- C2/c Ba2ZnO3(001)/Pm-3m BaSnO3(100) junction: r2SCAN+rVV10 work of separation 2.44 J/m^2, minimum interfacial distance 2.01 Å, interfacial dipole shift -1.21 eV
- Pb(001)–anatase-structured TiO2(001) interface: r2SCAN+rVV10 separation between the metal and substrate slabs 1.63 Å
- F-43m SiGe(110)/C2/m Ga2O3(100) junction: r2SCAN+rVV10 work of separation 0.892 J/m^2, minimum interfacial distance 1.69 Å, interfacial dipole shift 0.859 eV
- P4/mmm TiAl(110)/P63/mmc InSe(0001) junction: r2SCAN+rVV10 (remark: this method failed a lab check: work of separation) work of separation 1.18 J/m^2
- Sr2LaAu6 [P6/mmm]: r2SCAN atomic volume 25.0 Å^3/atom
- ZrOsGe [P-62m]: the RPA on formation and cohesion (on r2SCAN's orbitals) RPA cohesive energy 6.83 eV atom⁻¹
- Ge/GaAs on AlAs(110): HSE06 + SOC (remark: this method failed a lab check: barrier for electrons) CBO (GaAs relative to Ge) 0.0146 eV [measured: the interface of Ge with GaAs: conduction band offset 0.27 eV (in size)]
- eta2-CuAl [C2/m], (40-1) surface: r2SCAN work function Φ 4.43 eV
- I-42d CuAlSe2(101)/Pnma SrCaSi(100) junction: r2SCAN+rVV10 work of separation 1.09 J/m^2, minimum interfacial distance 2.44 Å, interfacial dipole shift 3.03 eV
- Fm-3m NaCl(100)/P-421m BaTe3(100) junction, lattice match 2: r2SCAN+rVV10 work of separation 0.177 J/m^2, minimum interfacial distance 3.13 Å, interfacial dipole shift -0.143 eV
- I41/amd TiO2(112)/I-42d CaGeN2(001) junction: r2SCAN+rVV10 work of separation 2.43 J/m^2, minimum interfacial distance 1.80 Å, interfacial dipole shift 1.19 eV
- Im-3m Nb(110) contact to Ia-3 Sc2O3(110): r2SCAN+rVV10 with HSE06 band edges (remark: this method failed a lab check: a barrier's change between two metals on one substrate) φBn 1.43 eV, φBp 4.25 eV
- Ru(0001)–La2O3(0001) interface: r2SCAN+rVV10 with HSE06 band edges φBn 2.29 eV
- Ge/Ge0.65625Si0.34375 heterojunction, (001) orientation, at the in-plane lattice constant of Si: HSE06 + SOC CBO (Ge0.65625Si0.34375 relative to Ge) -0.156 eV, VBO (Ge relative to Ge0.65625Si0.34375) 0.369 eV, calculated band gap of Ge 0.455 eV, calculated band gap of Ge0.65625Si0.34375 0.668 eV
- Cu alloyed with Sn (T = 500 K): r2SCAN segregation free energy at grain boundaries (ΔF_seg) -0.620 eV, E_seg at the most stable site -1.01 eV, lattice volume expansion per solute atom 10.6 Å^3
- I4/mmm Ba2ZnN2(001)/I-4 ZnAl2Te4(100) junction: r2SCAN+rVV10 work of separation 0.461 J/m^2, minimum interfacial distance 2.97 Å, interfacial dipole shift -3.03 eV